crystal, symmetry, method, result
orthorhombic ZnNiMnO(PO₄)₂, "Pnma, No. 62", r2SCAN+U, energy above hull (E_hull) 50 meV/atom; ρ_calc 4.03 g cm⁻³
triclinic BaO₆H₄, "P1, No. 1", r2SCAN meta-GGA, splitting of the top two valence bands 0.05 eV
tetragonal Cs₂CaMgSb₂, "P-4m2, No. 115", r2SCAN+rVV10 shifted to the HSE06 gap, theoretical absorption onset energy minus bandgap 0.27 eV; absorption threshold for vertical transitions at α = 10 μm⁻¹ 2.66 eV; optical absorption coefficient for vertical transitions at a wavelength of 589 nm 1.0 per μm; ideal solar cell efficiency for a 0.5 μm thick absorber with direct absorption only 19.0 %
tetragonal Ta₂NbAu₂, "I4/mmm, No. 139", r2SCAN meta-GGA, real part ε1 of the complex permittivity for 633 nm light 9.2; imaginary dielectric function ε2(633 nm) 22
orthorhombic RhPSe, "Pbca, No. 61", r2SCAN meta-GGA, hole effective mass along [010] 0.31 m_e; hole effective mass along the c axis 0.68 m_e; hole eff. mass (a direction) 0.94 m_e
triclinic NaPr(SeO₄)₂, "P-1, No. 2", r2SCAN meta-GGA, elastic constant C44 14.2 GPa; elastic constant C55 19.9 GPa; elastic constant C66 27.6 GPa; elastic constant C14 -4.8 GPa; elastic constant C15 -6.9 GPa; elastic constant C16 5.6 GPa
rhombohedral NbHTe₂, "R3m, No. 160", r2SCAN+rVV10, shear modulus G 28.6 GPa; tensile modulus 70.1 GPa; Poisson's ratio 0.23; ρ_calc 7.04 g cm⁻³; bulk modulus 33.0 GPa; universal elastic anisotropy (AU) 3.7
hexagonal Ca₅Rh₃, "P6₃/mcm, No. 193", r2SCAN meta-GGA, Ca–Rh nearest-neighbor distance 2.86 Å
tetragonal TlYOSe, "P4/nmm, No. 129", r2SCAN+rVV10, energy above hull (E_hull) 48 meV/atom; cohesive energy per atom 5.34 eV per atom; ρ_calc 7.37 g cm⁻³; DFT+SOC formation energy -2.251 eV per atom
orthorhombic Sc₂FeGe₂, "Pbam, No. 55", r2SCAN meta-GGA, logarithmic volume derivative of the magnetic moment 1.23; bulk modulus 98.2 GPa
monoclinic Na₃Ni₂HfO₆, "C2/m, No. 12", r2SCAN+U, formation energy -2.07 eV per atom
rhombohedral Au₄Al₂Sn, "R-3m, No. 166", r2SCAN meta-GGA, average Bader volume per Au atom 24.7 Å^3; average Bader volume per Al atom 6.5 Å^3; average Bader volume per Sn atom 22.8 Å^3